Computed values

Hf1 Li2 Mo1 O6 in C2 | PW91 (remark: doubtful: it includes the strain energy of another functional's geometry) | enthalpy of formation -2.47 eV atom⁻¹
Fe1 Mn1 Ti2 in P4/mmm | r²SCAN (remark: doubtful: it includes the strain energy of another functional's geometry) | enthalpy of formation -0.18 eV atom⁻¹